DFT results

Formula; Space group; Functional; Elastic Debye temperature [K]
CsBe₂I₅; C2; GAM; 108.7